Ga4P3As [R3m], Si substituting for Ga (site 6 of 8), 1 in 24 | r2SCAN+rVV10 (remark: doubtful) | computed widest gap near the Fermi level 1.096 eV; vs experimental value: GaP0.75As0.25 (alloy, F-43m): band gap 2.12 eV (300 K, indirect, single-crystal epitaxial film, optical measurement)